Computed values

WC (tungsten carbide) [P63/mmc] was studied in RPA@r²SCAN, where its E − E(P4/nmm) equals -226.6 meV per atom.
Within RPA@r²SCAN, VCoGe [F-43m] (remark: doubtful: it includes the strain energy of another functional's geometry) is found to have an E − E(P4/nmm) of -384.0 meV per atom.
TaPd [R-3m] was studied in RPA@r²SCAN, where its E − E(P4/nmm) equals 249.9 meV per atom.
Within r2SCAN meta-GGA, FeAlGe [I4mm] is found to have an E − E(P4/nmm) of 31.97 meV per atom, a ν (Hill average) of 0.254, a polycrystalline longitudinal sound velocity of 6.391 km s⁻¹, a polycrystalline shear wave velocity of 3.667 km s⁻¹ and a Debye temperature derived from elastic moduli of 516.0 K.